DFT results

TiO2 (space group P42/nmc) by DFT-r2SCAN (remark: doubtful: the cell is unstable against strain in DFT) -> elastic stiffness c11 277.5 GPa, elastic stiffness c12 362.2 GPa, elastic stiffness c13 65.81 GPa, elastic stiffness c33 172.0 GPa, elastic stiffness c44 -136.9 GPa
AgTlGe$_{2}$O$_{6}$ (space group R$\bar{3}$, #148) by SevenNet-0 (machine-learned potential) -> formation energy from the elements -1.09 eV per atom
KScSn$_{2}$O$_{6}$ (space group Amm2, #38) by MACE-MPA-0+D3(BJ) (machine-learned potential) -> frequency of the lowest Γ-point optical mode (negative values denote imaginary frequencies) 51.44 1/cm
Zr$_{2}$Ni (space group I4/mcm, #140), ε$_{biax}$ = +1.2% in the (001) plane by DFT (LDA) -> D(E) averaged from about 0.2 eV below to about 0.2 eV above E$_{F}$ 1.010 states/eV per atom, strain energy per atom 3.318 meV per atom, mean in-plane stress σ$_{∥}$ (positive = tensile) 2.412 GPa
LiCuHgI4 (space group P222) by DFT-PBE -> formation energy from the elements -0.66 eV per atom
K2AgBi (space group Cmcm), -0.75% uniaxial strain along [100] by HSE06@PBE -> calculated direct gap E$_{g}$,dir 1.484 eV
Pb2ZrTiO6 (space group Pmm2) by PBE0 -> calculated direct gap E$_{g}$,dir 4.426 eV
γ′-Fe$_{4}$C, [110] axis strained uniaxially by +1.6% by DFT-PBE -> atomic volume 10.7 Å³ per atom